Computed values

r2SCAN+rVV10 predicts that W2Ir3B5 (Amm2) has a mean atomic volume of 10.8 Å3/atom.
r²SCAN predicts that CuGe (Cmcm) has a mean atomic volume of 15.4 Å3/atom.
r2SCAN+rVV10 gives Li2MgSn2Te4 (R-3m) a mean atomic volume of 27.8 Å3/atom.
BSE on r2SCAN gives Sr8Bi4OF2 (I4/mmm) a X-ray linear dichroism (XLD) at the oxygen K edge of 4.32 Mb and a redshift of the first oxygen K-edge peak from the conduction band onset by the Bethe-Salpeter equation of -0.6 eV.
HSE06 predicts that Dy2MgTiO6 (P21/c) (remark: 4f levels left out) has a calculated minimum vertical gap between the valence and conduction bands of 5.15 eV.
a learned potential, on a structure that the potential relaxed and DFT didn't gives Li2Pd2H3 (Cmmm) a V_MLIP (MLIP-relaxed geometry, not DFT-relaxed) of 8.76 Å3/atom, a formation energy from a machine-learning potential on its own relaxed structure without DFT relaxation of -0.324 eV atom⁻¹ and a machine-learned force field energy above the hull of competing phases (MLFF-optimised geometry, not optimised by DFT) of 47 meV/atom.
r2SCAN+rVV10 predicts that diamond (C) has a volumetric mass density of 3.54 g/cc, a formation energy ΔE_cp relative to the most competing phases of 72 meV/atom and an atomization energy per atom of 7.64 eV atom⁻¹. Experiment gives it a density of 3.52 g/cm³ (diamond, natural) and a cohesive energy of 170 kcal/mol (diamond, approximate).
HSE06 predicts that CaO (P63/mmc) has a calculated E_g of 5.30 eV. When CaO (Fm-3m) is measured, the band gap is 7.0 eV.
r2SCAN+rVV10 gives TiTa2SbTe6 (Fmm2) a calculated E_g of 0.52 eV.
HSE06 predicts that SbOF (P212121) has a calculated E_g of 4.73 eV.
HSE06 gives SmYbHf2Si8C3N11 (P1) (remark: 4f levels left out) a calculated E_g of 2.16 eV.
HSE06 gives ZnSi2PN5 (Cmc21) a calculated minimum vertical gap between the valence and conduction bands of 4.12 eV.